First-principles data

With SCAN, we obtain for Pb2NbTaS4 (P-6m2) (1/1 SL) (remark: doubtful: it includes the strain energy of another functional's geometry) a ΔH_f of -1.0 eV atom⁻¹. Calculations on IrGaRe6 (P4/mmm) (1/1 SL) with PET-OMat-S (machine-learned potential) yield a cell volume per atom of 15 Å3/atom. Calculations on a 2D form of InS (parallel-stacked bilayer, S on top of S) with BLYP yield an electron affinity of 4.5 eV. Calculations on TiAl3-type Ga3Ta with DFT-PBE yield a density of states within about 0.4 eV of the Fermi energy of 0.260 states/eV per atom. With DFT-PBEsol, we obtain for Ag2Cu2NiPdSn2 (Pm) (2 + 2 superlattice) a density of states within about 0.4 eV of the Fermi energy of 0.408 states/eV per atom. With HSEsol, we obtain for a sheet of CoBr2 (two layers, parallel, Br over a deeper Br) (remark: doubtful: the run may have ended in a false, metastable or unconverged electronic or spin state) a calculated E_g of 3.2 eV. With DFT-r2SCAN, we obtain for chalcopyrite GaAgSe2 a ΔH_f of -0.5 eV atom⁻¹. Experimentally, it has a formation enthalpy of -239.4 kJ/mol (298 K, EMF). Calculations on a sheet of NbS2 with PET-OMat-S (machine-learned potential) (remark: doubtful: it includes the strain energy of another functional's geometry) yield a ΔH_f of -1.0 eV atom⁻¹. Calculations on AlInGaP2As (Pmm2) (2 + 2 superlattice) with HSE06@PBE yield a calculated E_g of 1.8 eV. With HSE06@PBE, we obtain for a 2D form of MoSe2 (bilayer, one layer rotated by 180°, Se directly above Se) a calculated E_g of 1.9 eV. Calculations on Nb2ZrHfS8 (P2/m) with r2SCAN+rVV10 yield a calculated E_g of 0.0 eV. With B3LYP+D3(BJ)-ATM, we obtain for ScGdO3 (P3m1) (3/3 SL) (remark: doubtful: the k-points may have missed a band edge, or a crossing of bands) a calculated E_g of 5.4 eV. With DFT-r2SCAN, we obtain for Al2GaTiSb2As2 (Pmm2) (4/4 SL) (remark: doubtful) a density of states within about 0.4 eV of the Fermi energy of 0.273 states/eV per atom and a spin polarisation near the Fermi level of 92.63 %. With WC, we obtain for HfZrV2Si2Ge2 (Pmm2) (2 + 2 superlattice) a density of states within about 0.4 eV of the Fermi energy of 0.795 states/eV per atom. Calculations on TiTaV2C4 (P2/c) (2/2 SL) with SevenNet-l3i5 (machine-learned potential) yield an incompressibility of 287 GPa. With DFT-PBEsol, we obtain for Au4Na2KCs (Pmmm) (3/3 SL) a cell volume per atom of 26 Å3/atom.